Simulation summary

Crystal  System  Theory  Remark  O 1s binding energy relative to the average for oxygen in the defect-free film [eV]
non-crystalline InGaZnO$_4$  O atom (neighbours Ga at 1.95 Å (which has 4 O), Zn at 2.11 Å (4 O), Zn at 2.17 Å (5 O), In at 2.20 Å (5 O); 2.24 Å from the defect) at an O vacancy (charge +2; the missing O was bonded to 1 In, 1 Ga and 2 Zn; nearest metals Zn at 1.9 Å, Ga at 2.4 Å, Zn at 2.5 Å, In at 2.6 Å and Ga at 3.4 Å)  LAK ΔSCF on r²SCAN geometries  not checked against measurements; a learned potential made the glass; includes a lasting rearrangement of the glass; without the cell's charged background, about 0.2 eV higher per unit of positive charge  0.67